DFT results

Compound	Space group	Theory	Result
Hf6RhAs2	P-62m	r2SCAN	ħω_p 3.66 eV; rms Fermi velocity ⟨v_F²⟩^(1/2) 4.35 ×10⁵ m/s; electrical resistivity times electron MFP 16.3 ×10⁻¹⁶ Ω m²; minimum plasma frequency 2.19 eV; largest principal plasma frequency 5.53 eV; resistivity–mean free path product along the best axis 7.38 ×10⁻¹⁶ Ω m²
Y2RhPt5	Pbam	r2SCAN	ħω_p 4.49 eV; rms Fermi velocity ⟨v_F²⟩^(1/2) 3.75 ×10⁵ m/s; electrical resistivity times electron MFP 10.4 ×10⁻¹⁶ Ω m²; minimum plasma frequency 4.04 eV; largest principal plasma frequency 4.80 eV; resistivity–mean free path product along the best axis 9.17 ×10⁻¹⁶ Ω m²
Fe14ZnSi	P4/mmm	r2SCAN	ħω_p 4.47 eV; rms Fermi velocity ⟨v_F²⟩^(1/2) 3.98 ×10⁵ m/s; electrical resistivity times electron MFP 12.7 ×10⁻¹⁶ Ω m²; minimum plasma frequency 4.34 eV; largest principal plasma frequency 4.73 eV; resistivity–mean free path product along the best axis 12.0 ×10⁻¹⁶ Ω m²
BaBi2Sb	C2/m	r2SCAN+rVV10	ħω_p 4.48 eV; rms Fermi velocity ⟨v_F²⟩^(1/2) 8.53 ×10⁵ m/s; electrical resistivity times electron MFP 22.1 ×10⁻¹⁶ Ω m²; minimum plasma frequency 1.85 eV; largest principal plasma frequency 5.78 eV; resistivity–mean free path product along the best axis 13.8 ×10⁻¹⁶ Ω m²
Li2Pr2Ge3	Cmcm	r2SCAN	ħω_p 1.92 eV; rms Fermi velocity ⟨v_F²⟩^(1/2) 4.35 ×10⁵ m/s; electrical resistivity times electron MFP 63.5 ×10⁻¹⁶ Ω m²; minimum plasma frequency 1.36 eV; largest principal plasma frequency 2.18 eV; resistivity–mean free path product along the best axis 48.5 ×10⁻¹⁶ Ω m²
CaAg2Ga2	P4/nmm	r2SCAN	ħω_p 6.26 eV; rms Fermi velocity ⟨v_F²⟩^(1/2) 8.15 ×10⁵ m/s; electrical resistivity times electron MFP 10.6 ×10⁻¹⁶ Ω m²; minimum plasma frequency 5.54 eV; largest principal plasma frequency 6.60 eV; resistivity–mean free path product along the best axis 9.38 ×10⁻¹⁶ Ω m²
SrPdAu	C2/m	r2SCAN	ħω_p 4.25 eV; rms Fermi velocity ⟨v_F²⟩^(1/2) 6.95 ×10⁵ m/s; electrical resistivity times electron MFP 19.3 ×10⁻¹⁶ Ω m²; minimum plasma frequency 2.99 eV; largest principal plasma frequency 4.82 eV; resistivity–mean free path product along the best axis 15.0 ×10⁻¹⁶ Ω m²
SrAg2Au4	I4/mmm	r2SCAN	ħω_p 5.34 eV; rms Fermi velocity ⟨v_F²⟩^(1/2) 8.29 ×10⁵ m/s; electrical resistivity times electron MFP 15.2 ×10⁻¹⁶ Ω m²; minimum plasma frequency 4.93 eV; largest principal plasma frequency 5.53 eV; resistivity–mean free path product along the best axis 14.8 ×10⁻¹⁶ Ω m²
YMg5In6	Immm	r2SCAN	ħω_p 6.00 eV; rms Fermi velocity ⟨v_F²⟩^(1/2) 9.15 ×10⁵ m/s; electrical resistivity times electron MFP 13.1 ×10⁻¹⁶ Ω m²; minimum plasma frequency 5.70 eV; largest principal plasma frequency 6.22 eV; resistivity–mean free path product along the best axis 12.5 ×10⁻¹⁶ Ω m²
La3Ni4As4	Immm	r2SCAN	ħω_p 2.31 eV; rms Fermi velocity ⟨v_F²⟩^(1/2) 3.02 ×10⁵ m/s; electrical resistivity times electron MFP 29.4 ×10⁻¹⁶ Ω m²; minimum plasma frequency 1.24 eV; largest principal plasma frequency 2.71 eV; resistivity–mean free path product along the best axis 21.0 ×10⁻¹⁶ Ω m²
CoNi12Rh3	P4/mmm	r2SCAN	ħω_p 5.45 eV; rms Fermi velocity ⟨v_F²⟩^(1/2) 3.51 ×10⁵ m/s; electrical resistivity times electron MFP 7.38 ×10⁻¹⁶ Ω m²; minimum plasma frequency 5.24 eV; largest principal plasma frequency 5.56 eV; resistivity–mean free path product along the best axis 7.00 ×10⁻¹⁶ Ω m²
Ba9Ge3N2	P-3m1	r2SCAN	ħω_p 0.85 eV; rms Fermi velocity ⟨v_F²⟩^(1/2) 2.49 ×10⁵ m/s; electrical resistivity times electron MFP 214 ×10⁻¹⁶ Ω m²
Cr2NiRu	I4/mmm	r2SCAN	ħω_p 4.42 eV; rms Fermi velocity ⟨v_F²⟩^(1/2) 2.97 ×10⁵ m/s; electrical resistivity times electron MFP 8.12 ×10⁻¹⁶ Ω m²; minimum plasma frequency 3.59 eV; largest principal plasma frequency 4.79 eV; resistivity–mean free path product along the best axis 6.83 ×10⁻¹⁶ Ω m²
HfNi5P2	Immm	r2SCAN	ħω_p 3.28 eV; rms Fermi velocity ⟨v_F²⟩^(1/2) 2.69 ×10⁵ m/s; electrical resistivity times electron MFP 13.3 ×10⁻¹⁶ Ω m²; minimum plasma frequency 3.02 eV; largest principal plasma frequency 3.44 eV; resistivity–mean free path product along the best axis 12.2 ×10⁻¹⁶ Ω m²
Y3Mg2Pt3	P63/mcm	r2SCAN	ħω_p 2.76 eV; rms Fermi velocity ⟨v_F²⟩^(1/2) 3.02 ×10⁵ m/s; electrical resistivity times electron MFP 22.6 ×10⁻¹⁶ Ω m²; minimum plasma frequency 2.48 eV; largest principal plasma frequency 2.89 eV; resistivity–mean free path product along the best axis 21.5 ×10⁻¹⁶ Ω m²
CaY2Au	Cmcm	r2SCAN	ħω_p 1.94 eV; rms Fermi velocity ⟨v_F²⟩^(1/2) 2.37 ×10⁵ m/s; electrical resistivity times electron MFP 36.1 ×10⁻¹⁶ Ω m²; minimum plasma frequency 1.63 eV; largest principal plasma frequency 2.32 eV; resistivity–mean free path product along the best axis 29.3 ×10⁻¹⁶ Ω m²